Calculated properties

## SiO₂ on biaxially strained Si₀.₅Ge₀.₅(001) (in-plane lattice constant of Si), Si dangling bond (backed by two Si and one Ge, a centre of the Pb family) near the interface, 0.9 Å into the Si0.5Ge0.5 from interface 1, total charge 0, reaction: Si-H → bare Si + H in a nearby bond
HISS results
remark: one path at one site in one model; more than one step, with one saddle converged; the same calculation in HSE06 missed its lab check
barrier for the forward reaction: 2.85 eV

## unsaturated bond on a Si atom bonded to three other Si atoms, close to the interface of HfO₂ on Si(001), 0.7 Å into the Si from interface 2, the lower (001) face of Si against HfO2, total charge 0, reaction: Si-H + NH3 → Si-NH2 + H2
r2SCAN meta-GGA results
remark: one path at one site in one model; an end point may not be fully relaxed; more than one step, with one saddle converged; not checked against measurements
barrier for the forward reaction: 1.14 eV

## O vacancy defect near the interface of an amorphous SiO₂ film with a β-Ga₂O₃(2̄01) substrate, 0.4 Å into the amorphous SiO2 from interface 1, total charge +2, reaction: H in the O vacancy + H on a nearby anion → the vacancy + H2
HISS results
remark: one path at one site in one model; an end point may not be fully relaxed; more than one step, with one saddle converged; the reactants have a lower arrangement; not checked against measurements
barrier for the forward reaction: 0.63 eV

## O-vacancy defect near the interface between SiO₂ and Si(001), 0.0 Å into the Si from interface 1, total charge 0, reaction: Si-Si + NH3 → Si-NH2 + H-Si
HSE06 hybrid DFT results
remark: one path at one site in one model; the bonds that change differ from those named; may include a change elsewhere in the stack; more than one step, with one saddle converged; not checked against measurements
barrier for the forward reaction: 1.98 eV
reverse energy barrier: 1.40 eV

## Ga dangling bond back-bonded to three N atoms near the interface of SiO₂ on the polar faces of GaN, 0.7 Å into the GaN from interface 1, the Ga face, (0001), of GaN against SiO2, total charge 0, reaction: among the atoms of Ga-Cl + H2O, a step that breaks Ga-O, Ga-O and Ga-Cl and forms Ga-Cl, Ga-O and Ga-O
RPBE results
remark: one path at one site in one model; a more direct path may be much lower; not checked against measurements
barrier for the forward reaction: 1.24 eV
reverse energy barrier: 1.52 eV